Calculated properties

[r2SCAN+rVV10] Ba2ThC6 (barium thorium carbide) (space group C2/m, #12), (10-1)-oriented surface: E_surf = 0.68 J m-2
[r2SCAN+rVV10] CsMgP (cesium magnesium phosphide) (space group P4/nmm, #129), (001)-oriented surface: E_surf = 0.17 J m-2
[r2SCAN+rVV10] Ce(NH2)N(011) slab (space group P-1, #2): E_surf = 0.74 J m-2
[r2SCAN+rVV10] Li3TcO5 (lithium technetium oxide) (space group C2/m, #12), (001)-oriented surface, another cut of the same face: E_surf = 0.50 J m-2